DFT results

rev-vdW-DF2 predicts that the sublimation 1/2 Ga2(C5H9O2)2(C4H9)4(s) → GaC13H27O2(g) (C5H9O2 has SMILES [O-]CC1CCCO1, C4H9 has SMILES [CH2-]C(C)C) (molecular crystal, space group P-1, 1 formula unit per primitive cell, hypothetical packing copied from the Al analogue) (remark: this method missed its lab check on differences between like compounds; probably too high, as the crystal has no thermal expansion or disorder) has a sublimation entropy at 298 K and 1 bar of 241 J/(mol K). rev-vdW-DF2 gives solid Ti(C4H12AsClN2)(NMe2)Cl3 (C4H12AsClN2 has SMILES CN(C)[As](Cl)N(C)C) (molecular crystal, space group P21/c, 4 formula units per primitive cell) (remark: this method missed its lab check on differences between like compounds; probably too high, as the crystal has no thermal expansion or disorder) a sublimation entropy at 298 K and 1 bar of 223 J/(mol K). rev-vdW-DF2 gives solid Cr(C6H9)(C5H5)(CO)2 (C6H9 has SMILES C1=CCCC[CH-]1) (molecular crystal, space group P21/c, 4 formula units per primitive cell) (remark: this method missed its lab check on differences between like compounds; probably too high, as the crystal has no thermal expansion or disorder) a sublimation entropy at 298 K and 1 bar of 209 J/(mol K). rev-vdW-DF2 gives W(C5H4tBu)2H2(s) (molecular crystal, space group P-1, 2 formula units per primitive cell, hypothetical packing copied from the Mo analogue) (remark: this method missed its lab check on differences between like compounds; probably too high, as the crystal has no thermal expansion or disorder) a sublimation entropy at 298 K and 1 bar of 231 J/(mol K). rev-vdW-DF2 predicts that the sublimation BiF5(s) → BiF5(g) (chain structure, space group I4/m, 1 formula unit per primitive cell) (remark: this method missed its lab check on differences between like compounds; probably too high, as the crystal has no thermal expansion or disorder; the crystal's bond lengths may be wrong, to judge by measurements) has a sublimation entropy at 298 K and 1 bar of 185 J/(mol K). rev-vdW-DF2 gives the sublimation 1/2 Ga2(C4H11OSi)2(CH2SiMe3)4(s) → GaC12H33OSi3(g) (C4H11OSi has SMILES C[Si](C)(C)C[O-], CH2SiMe3 has SMILES C[Si](C)(C)[CH2-]) (molecular crystal, space group P-1, 2 formula units per primitive cell) (remark: this method missed its lab check on differences between like compounds; probably too high, as the crystal has no thermal expansion or disorder) a sublimation entropy at 298 K and 1 bar of 276 J/(mol K). rev-vdW-DF2 gives bulk solid Fe(C7H4F6P)2 (molecular crystal, space group C2/c, 2 formula units per primitive cell) (remark: this method missed its lab check on differences between like compounds; probably too high, as the crystal has no thermal expansion or disorder) a sublimation entropy at 298 K and 1 bar of 239 J/(mol K). rev-vdW-DF2 gives solid C4ClF10Sb (SMILES FC(F)(F)[C](F)(F)[Sb]([Cl])[C](F)(F)C(F)(F)F) (molecular crystal, space group P21/c, 4 formula units per primitive cell) (remark: this method missed its lab check on differences between like compounds; probably too high, as the crystal has no thermal expansion or disorder; the crystal's bond lengths may be wrong, to judge by measurements) a sublimation entropy at 298 K and 1 bar of 223 J/(mol K). rev-vdW-DF2 predicts that the sublimation Al2(C5H10N)2(Me)4(s) → Al2(C5H10N)2(Me)4(g) (C5H10N has SMILES [NH-]C1CCCC1) (molecular crystal, space group P41212, 4 formula units per primitive cell) (remark: this method missed its lab check on differences between like compounds; probably too high, as the crystal has no thermal expansion or disorder) has a sublimation entropy at 298 K and 1 bar of 246 J/(mol K).